DFT results

Si(100)-(2×1) with H-Si-Si-H surface dimers (one H per dimer atom), HfCl4 adsorbed on a full inhibitor layer of butylphosphonic acid (bound by BuPO3H2 + H* → PC4H10O3* + H2; 5.1 per nm²), less one molecule per cell,, cell footprint 1.18 nm² by HSE06-D3(BJ)//r2SCAN+rVV10 (remark: not checked against measurements) → adsorption energy of the intact molecule, negative when bound -1.14 eV
the gas-phase reaction CH2CHCHCHCCH → CH2CHCCCCH + H2 by r2SCAN+rVV10//PBE0-D3(BJ) (remark: not checked against measurements) → enthalpy of reaction at 298 K 172.3 kJ mol⁻¹